First-principles data

A neutral P-on-As antisite in In2AlGaP3As (Amm2) (32-atom cell) was studied in r2SCAN meta-GGA, where its mean radial shift ⟨Δr⟩ of the defect's first neighbours (negative if inward) equals -0.058 Å and its maximum change in position of a host atom equals 0.059 Å.
The point defect Ti_Hf⁰ in Ti3HfCN3 (P4/mmm) (supercell size: 32 atoms) was studied in DFT (PBE), where its mean radial shift ⟨Δr⟩ of the defect's first neighbours (negative if inward) equals -0.034 Å and its maximum change in position of a host atom equals 0.056 Å.
Within DFT (PBEsol), the point defect V_Hf⁰ (next to 3 Hf, 12 Mo and 1 Zr) in ordered Hf0.75Zr0.25Mo2 (R3m) (supercell size: 36 atoms) is found to have a mean radial shift ⟨Δr⟩ of the defect's first neighbours (negative if inward) of -0.012 Å and a maximum change in position of a host atom of 0.018 Å.
Within DFT (PBEsol), the point defect V_As⁰ in LiCoAs (P4/nmm) (supercell size: 24 atoms) is found to have a mean radial shift ⟨Δr⟩ of the defect's first neighbours (negative if inward) of -0.021 Å and a maximum change in position of a host atom of 0.081 Å.
A neutral O vacancy in wurtzite BeO (P63mc) (36-atom cell) was studied in DFT (PBEsol), where its mean radial shift ⟨Δr⟩ of the defect's first neighbours (negative if inward) equals -0.047 Å and its maximum change in position of a host atom equals 0.052 Å.
The point defect Si_W⁰ in alpha-WSi2 (supercell size: 27 atoms) was studied in DFT (PBEsol), where its mean radial shift ⟨Δr⟩ of the defect's first neighbours (negative if inward) equals 0.028 Å and its maximum change in position of a host atom equals 0.043 Å.
Within rev-vdW-DF2, the point defect Se_Pb⁰ (next to 1 S and 5 Se) in ordered PbS0.5Se0.5 (P4/nmm) (supercell size: 32 atoms) is found to have a mean radial shift ⟨Δr⟩ of the defect's first neighbours (negative if inward) of -0.002 Å and a maximum change in position of a host atom of 0.320 Å.
The point defect V_Cl⁰ in K3BaSe2Cl (P4/mmm) (supercell size: 28 atoms) was studied in DFT (PBEsol), where its mean radial shift ⟨Δr⟩ of the defect's first neighbours (negative if inward) equals 0.082 Å and its maximum change in position of a host atom equals 0.100 Å.
The point defect Zr_Hf⁰ (4-fold site) in ordered Hf0.5Zr0.25Ti0.25O2 (I-4) (supercell size: 24 atoms) was studied in DFT (PBEsol), where its mean radial shift ⟨Δr⟩ of the defect's first neighbours (negative if inward) equals 0.015 Å and its maximum change in position of a host atom equals 0.016 Å.
A neutral O vacancy (4-fold site) in Na2SiO3 (Cm) (36-atom cell) was studied in r2SCAN meta-GGA, where its mean radial shift ⟨Δr⟩ of the defect's first neighbours (negative if inward) equals -0.230 Å and its maximum change in position of a host atom equals 0.295 Å.
Within PBE+D3(BJ), the point defect S_W⁰ (site 2 of 2) in ordered W0.5Mo0.5S0.25Se1.75 (P3m1) (supercell size: 36 atoms) is found to have a mean radial shift ⟨Δr⟩ of the defect's first neighbours (negative if inward) of 0.064 Å and a maximum change in position of a host atom of 0.117 Å.
Within DFT (PBEsol), a neutral O vacancy in Co3O4 (Fd-3m) (28-atom cell) (remark: not the ground state) is found to have a mean radial shift ⟨Δr⟩ of the defect's first neighbours (negative if inward) of -0.081 Å and a maximum change in position of a host atom of 0.128 Å.
The point defect Te_Se⁰ (site 3 of 3) in ordered In0.5Ga0.5Se0.75Te0.25 (R3m) (supercell size: 32 atoms) was studied in r²SCAN+D3(BJ), where its mean radial shift ⟨Δr⟩ of the defect's first neighbours (negative if inward) equals 0.073 Å and its maximum change in position of a host atom equals 0.074 Å.
The point defect V_In⁰ (next to 1 As and 3 Sb) in ordered In0.8Ga0.2As0.4Sb0.6 (Cm) (supercell size: 30 atoms) was studied in r2SCAN meta-GGA, where its mean radial shift ⟨Δr⟩ of the defect's first neighbours (negative if inward) equals -0.458 Å and its maximum change in position of a host atom equals 0.536 Å.
The point defect In_Al⁰ in ScInAlN3 (P3m1) (supercell size: 24 atoms) was studied in DFT (PBEsol), where its mean radial shift ⟨Δr⟩ of the defect's first neighbours (negative if inward) equals 0.105 Å and its maximum change in position of a host atom equals 0.109 Å.
The point defect Ge_Si⁰ (site 2 of 3) in ordered Ge0.7Si0.3 (Cm) (supercell size: 30 atoms) was studied in DFT (PBEsol), where its mean radial shift ⟨Δr⟩ of the defect's first neighbours (negative if inward) equals 0.039 Å and its maximum change in position of a host atom equals 0.042 Å.